[r2SCAN-D4/SMD//B3LYP-D4] the aqueous cleavage of the Si-O bond of Si(OH)3-OSi(NH2)3 (a cluster model of silicon oxynitride) by acid hydrolysis with H3O⁺, 3 further explicit waters, etchant at 1 mol/L, associative path (remark: this method missed its lab check): maximum Gibbs energy rise from the reactants or any minimum to a later transition state at 25 °C = 96.7 kJ/mol, log10 of the per-bond transition state theory rate in s⁻¹ at 25 °C in 1 M etchant = -4.1
[r2SCAN] Si substituting for Al at the Σ5 (210)[001] symmetric tilt grain boundary in CsCl-type NiAl, 1.36 solute atoms per nm² (remark: not checked against measurements): most-stable-site segregation energy, bulk NiAl same-site reference, negative when bound = -0.28 eV